Compound; Space group; Method; Result
C18H22CuN4O6; P-1; r²SCAN+rVV10; "average Bader volume of N 13.4 Å3; average Bader volume of H 5.8 Å3; average Bader volume of Cu 12.0 Å3; average Bader volume of C 9.0 Å3; average Bader volume of O 17.2 Å3"
Ta2SiC; P63/mmc; r2SCAN; "average Bader volume of Ta 12.8 Å3; average Bader volume of Si 18.0 Å3; average Bader volume of C 11.3 Å3"
AcWN3; R3c; r2SCAN; "average Bader volume of Ac 20.2 Å3; average Bader volume of W 9.7 Å3; average Bader volume of N 12.7 Å3"
IrAsS₄; C2/m; r²SCAN+rVV10; "average Bader volume of Ir 15.2 Å3; average Bader volume of As 12.7 Å3; average Bader volume of S 21.9 Å3"
LaCuSnSe₃; Cmcm; r²SCAN+rVV10; "average Bader volume of La 21.4 Å3; average Bader volume of Cu 14.7 Å3; average Bader volume of Sn 24.1 Å3; average Bader volume of Se 30.6 Å3"
Ba3MnTi2O8; P-3m1; r²SCAN+U; "average Bader volume of Ba 23.7 Å3; average Bader volume of Mn 9.8 Å3; average Bader volume of Ti 8.1 Å3; average Bader volume of O 15.7 Å3"
RbAgZrBr₆; P3̄1c; r²SCAN+rVV10; "average Bader volume of Rb 29.5 Å3; average Bader volume of Ag 20.4 Å3; average Bader volume of Zr 12.8 Å3; average Bader volume of Br 40.5 Å3"
Sc20Si12C; P2/m; r2SCAN; "average Bader volume of Sc 12.3 Å3; average Bader volume of Si 30.1 Å3; average Bader volume of C 18.6 Å3"
Y₄CuSe₃; I4/mmm; r2SCAN; "average Bader volume of Y 16.4 Å3; average Bader volume of Cu 31.2 Å3; average Bader volume of Se 31.3 Å3"
HgBeTe₂; Pna2₁; r²SCAN+rVV10; "average Bader volume of Hg 28.0 Å3; average Bader volume of Be 3.0 Å3; average Bader volume of Te 39.9 Å3"
Pu₃SnH; Pm3̄m; r2SCAN; "average Bader volume of Pu 24.4 Å3; average Bader volume of Sn 34.2 Å3; average Bader volume of H 6.0 Å3"
C₅H₉CuNO₅; P1̄; r²SCAN+rVV10; "average Bader volume of N 11.4 Å3; average Bader volume of H 6.0 Å3; average Bader volume of Cu 9.2 Å3; average Bader volume of C 7.4 Å3; average Bader volume of O 15.4 Å3"
suanite (Mg₂B₂O₅); -; r2SCAN; "average Bader volume of Mg 4.7 Å3; average Bader volume of B 1.4 Å3; average Bader volume of O 14.6 Å3"
SrMg₄Ir₂; P4₂/mnm; r2SCAN; "average Bader volume of Sr 19.0 Å3; average Bader volume of Mg 7.5 Å3; average Bader volume of Ir 48.0 Å3"
Zn2(PO4)(OH); P-1; r2SCAN; "average Bader volume of Zn 10.0 Å3; average Bader volume of H 2.0 Å3; average Bader volume of P 2.8 Å3; average Bader volume of O 14.3 Å3"
LiZn(SO4)F; Pnma; r2SCAN; "average Bader volume of Li 3.1 Å3; average Bader volume of Zn 8.9 Å3; average Bader volume of S 3.4 Å3; average Bader volume of O 14.4 Å3; average Bader volume of F 13.5 Å3"
Ba₂OI₂; Ibam; r²SCAN+rVV10; "average Bader volume of Ba 28.3 Å3; average Bader volume of O 16.4 Å3; average Bader volume of I 52.1 Å3"
KAu2F7; C2/c; r2SCAN; "average Bader volume of K 20.0 Å3; average Bader volume of Au 17.8 Å3; average Bader volume of F 15.5 Å3"
SrPdAgGa₂; I4̄m2; r2SCAN; "average Bader volume of Sr 19.1 Å3; average Bader volume of Pd 23.6 Å3; average Bader volume of Ag 22.6 Å3; average Bader volume of Ga 19.7 Å3"
La2Zn3In5; Ibam; r2SCAN; "average Bader volume of La 25.5 Å3; average Bader volume of Zn 19.5 Å3; average Bader volume of In 25.7 Å3"
Na₅Ti₂S₆; C2/c; r2SCAN; "average Bader volume of Na 10.4 Å3; average Bader volume of Ti 10.7 Å3; average Bader volume of S 40.2 Å3"
α-Li₃AlH₆; -; r2SCAN; "average Bader volume of Li 3.5 Å3; average Bader volume of Al 4.4 Å3; average Bader volume of H 11.9 Å3"
YCo3Cu2; P6/mmm; r2SCAN; "average Bader volume of Y 14.4 Å3; average Bader volume of Co 14.3 Å3; average Bader volume of Cu 13.5 Å3"
CaCoGe2; Cmcm; r2SCAN; "average Bader volume of Ca 13.5 Å3; average Bader volume of Co 14.6 Å3; average Bader volume of Ge 21.0 Å3"
Y₃Mg₃PdCuZn; P6̄; r2SCAN; "average Bader volume of Y 18.1 Å3; average Bader volume of Mg 9.1 Å3; average Bader volume of Pd 38.5 Å3; average Bader volume of Cu 40.0 Å3; average Bader volume of Zn 36.9 Å3"
La₄AsPSe₂; P2/m; r²SCAN+rVV10; "average Bader volume of La 23.0 Å3; average Bader volume of As 34.2 Å3; average Bader volume of P 32.6 Å3; average Bader volume of Se 33.8 Å3"
Sc₂NiIr; P4/mmm; r2SCAN; "average Bader volume of Sc 10.1 Å3; average Bader volume of Ni 19.9 Å3; average Bader volume of Ir 24.4 Å3"
C₇H₃Cl₂NO₄; P1̄; r²SCAN+rVV10; "average Bader volume of C 9.0 Å3; average Bader volume of H 4.2 Å3; average Bader volume of O 15.9 Å3; average Bader volume of N 6.8 Å3; average Bader volume of Cl 29.6 Å3"
YNi₂Ga₃; P6/mmm; r2SCAN; "average Bader volume of Y 15.4 Å3; average Bader volume of Ni 14.3 Å3; average Bader volume of Ga 16.0 Å3"
La₆Si₂Te₃S; C2/m; r²SCAN+rVV10; "average Bader volume of La 24.1 Å3; average Bader volume of Si 36.5 Å3; average Bader volume of Te 42.3 Å3; average Bader volume of S 31.0 Å3"
Pb3Mn3(TeO6)(PO4)2; P321; r²SCAN+U; "average Bader volume of Pb 23.9 Å3; average Bader volume of Mn 11.8 Å3; average Bader volume of P 2.9 Å3; average Bader volume of Te 8.4 Å3; average Bader volume of O 15.4 Å3"
C₂H₅LiS; P2₁/c; r²SCAN+rVV10; "average Bader volume of Li 3.5 Å3; average Bader volume of C 13.3 Å3; average Bader volume of H 7.6 Å3; average Bader volume of S 25.6 Å3"